Calculated properties

With HISS, we obtain for Ca2Sn4Se5S [Cmmm, no. 65] an energy relative to the composition-weighted average of CaSn2S3 and CaSn2Se3 in their I4/mmm forms of -1.450 meV per atom.